{"compound": "InAlPAs", "space_group": "R3m", "system": "(11-20) surface, 4.1 Å film", "method": "PBE", "specific surface energy [J/m^2]": 0.5}